{"formula": "monoclinic BiAs₃O₆", "sg": "P2₁", "case": "Ge_As", "xc": "r2SCAN+rVV10, against HSE06's band edges", "remark": "relaxed again to a b axis 7% shorter than its try's", "donor ionization energy [eV]": 2.34, "acceptor transition level relative to the valence band maximum [eV]": 1.83, "deepest defect transition level, from the nearer of the VBM and CBM [eV]": 1.83}
{"formula": "monoclinic rhodium iridium gallium germanide RhIr₃GaGe₃", "sg": "Pm", "xc": "DFT (PBEsol)", "shear elastic modulus [GPa]": 52, "Young modulus [GPa]": 142}
{"formula": "tetragonal Sc₂BrF₅", "sg": "P4/mmm", "xc": "r2SCAN meta-GGA", "optical dielectric constant calculated with r2SCAN": 2.48}
{"formula": "Zr7N8", "sg": "P-1", "xc": "r2SCAN meta-GGA", "atomic volume [Å³/atom]": 13}
{"formula": "tetragonal ruthenium tantalum telluride RuTa₄Te₄", "sg": "P4/mcc", "xc": "r2SCAN meta-GGA", "formation energy [eV atom⁻¹]": -0.4}
{"formula": "delafossite CuAlO₂", "sg": "R-3m", "xc": "HSE06 hybrid DFT", "computed direct band gap [eV]": 3.97}
{"formula": "rhombohedral Ca₃TeO₆", "sg": "R-3", "xc": "HSE06 hybrid DFT", "computed direct band gap [eV]": 5.26, "computed fundamental gap including spin–orbit effects [eV]": 4.96}
{"formula": "orthorhombic indium aluminum oxide In₃AlO₆", "sg": "Pna2₁", "xc": "r2SCAN meta-GGA", "formation energy [eV atom⁻¹]": -2.1}